DFT results

Task: estimate the DFT-PBEsol result for ordered Cd0.5Zn0.5Se0.25Te0.75 (R3m).
Answer: bulk modulus K 46 GPa

Q: What does MACE-MPA-0 (machine-learned potential) give for AuBa4Zn (P4/mmm)?
A: The bulk modulus K is 22 GPa.

Task: estimate the DFT-PBEsol result for CoRuScZr (P4mm).
Answer: bulk modulus K 159 GPa

Q: What does DFT-PBEsol give for ordered ZnIn0.5Ga0.5 (P4/mmm)?
A: The bulk modulus K is 60 GPa.

Q: What does DFT-PBEsol give for Cl6OsTl (R-3m)?
A: The bulk modulus K is 13 GPa.

Q: What does DFT-PBEsol give for Sr2AlNbO6 (strontium aluminum niobate) (Fm-3m)?
A: The bulk modulus K is 180 GPa.

Task: estimate the DFT-r2SCAN result for Gd3RbK2S6 (C2/m).
Answer: bulk modulus K 45 GPa

Q: What does DFT-PBEsol give for Cr3Co4Ge2 (P-3m1)?
A: The bulk modulus K is 232 GPa.

Task: estimate the MACE-MPA-0 (machine-learned potential) result for CCaGe (P4/nmm).
Answer: bulk modulus K 44 GPa

Task: estimate the DFT-PBEsol result for AlGaNP (Pmc21).
Answer: bulk modulus K 122 GPa

Task: estimate the DFT-PBEsol result for BaLi2Se2 (P-3m1).
Answer: bulk modulus K 36 GPa

Q: What does DFT-PBEsol give for Ta2PtAl3 (P63/mmc)?
A: The bulk modulus K is 190 GPa.

Task: estimate the DFT-PBEsol result for ordered PbGe0.75Sn0.25 (R3m).
Answer: bulk modulus K 40 GPa

Task: estimate the DFT-HSE06 result for Y6AlSnC2 (Fm-3m).
Answer: bulk modulus K 87 GPa

Q: What does MACE-MPA-0 (machine-learned potential) give for Au2BaLaSn2 (P-3m1)?
A: The bulk modulus K is 41 GPa.

Q: What does DFT-PBEsol give for Cd2HgS2Se (R3m)?
A: The bulk modulus K is 57 GPa.

Task: estimate the DFT-PBEsol result for Mo4C2SiGe (P-6m2).
Answer: bulk modulus K 235 GPa

Task: estimate the PET-OMAD-S (machine-learned potential) result for In5P4As (I-4m2).
Answer: bulk modulus K 63 GPa

Task: estimate the DFT-PBEsol result for GeNi2SbY (I4mm).
Answer: bulk modulus K 118 GPa

Task: estimate the DFT-PBEsol result for MoN4Nb3Ti4 (I4mm).
Answer: bulk modulus K 230 GPa

Task: estimate the SevenNet-l3i5 (machine-learned potential) result for LaRu2Si2N (I4/mmm).
Answer: bulk modulus K 158 GPa

Task: estimate the DFT-PBEsol result for Pd2PtZr (Cmcm).
Answer: bulk modulus K 212 GPa

Q: What does DFT-HSE06 give for AlB8Mg2Ta (P6/mmm)?
A: The bulk modulus K is 196 GPa.

Task: estimate the DFT-PBEsol result for MgRh2Si (Fm-3m).
Answer: bulk modulus K 201 GPa

Task: estimate the PET-OMat-S (machine-learned potential) result for Cd3HgMg2Te6 (P3m1).
Answer: bulk modulus K 35 GPa

Task: estimate the DFT-PBEsol result for P2Sb2ScTi3 (P3m1).
Answer: bulk modulus K 114 GPa

Task: estimate the DFT-PBEsol result for ZnLaYAl (F-43m).
Answer: bulk modulus K 59 GPa

Task: estimate the DFT-r2SCAN result for GaTaO4 (Cmmm).
Answer: bulk modulus K 221 GPa

Task: estimate the PET-OMat-S (machine-learned potential) result for NSc2Sn2Y2 (I4/mmm).
Answer: bulk modulus K 77 GPa

Q: What does DFT-PBEsol give for AuSbSr (P-6m2)?
A: The bulk modulus K is 54 GPa.

Q: What does rev-vdW-DF2 give for HfPtS2Se2 (Cm) (remark: doubtful: the cells may differ in a second way, such as a distortion that only some of them made, so their differences needn't come from the stated change)?
A: The bulk modulus K is 39 GPa.

Task: estimate the DFT-PBEsol result for C5NbVW3 (P3m1).
Answer: bulk modulus K 356 GPa